First-principles data

Formula & Symmetry & System & Theory & Remark & Energy of substitution [eV] \\
\hline
B2 ScRu & - & Zr-for-Sc substitution, 1/16 substitution & PET-OMat-S (machine-learned potential) & - & -0.61 \\
V3CoNi2Si3 & P3m1 & As-for-Si substitution (site 2 of 3), 1/12 substitution & r²SCAN & doubtful: the cells may be in different spin or electronic states, so their differences needn't come from the stated change & -0.71 \\
SnF3 & Fm-3m & Pb-for-Sn substitution (site 2 of 2), 1/8 substitution & mBEEF & doubtful: it includes the strain energy of another functional's geometry & -0.66 \\
Ti4GaSn & P-6m2 & Al-for-Ga substitution, 1/6 substitution & HSE06 & - & 0.21 \\
Sr2Ga3 & C2/c & Al-for-Ga substitution (site 3 of 3), 1/18 substitution & PBEsol & - & 0.52 \\
wurtzite CdTe & P63mc & S-for-Te substitution, 1/18 substitution & vdW-DF3-opt1 & - & -0.48 \\
Sc3Bi2Se & C2/m & Mo-for-Bi substitution (site 2 of 3), 1/12 substitution & r2SCAN+SOC & doubtful: it includes the strain energy of another functional's geometry & 2.75 \\
Mg7In2Ga2 & C2/m & Cd substituting for In, 1 in 6 & PBEsol & - & 0.03 \\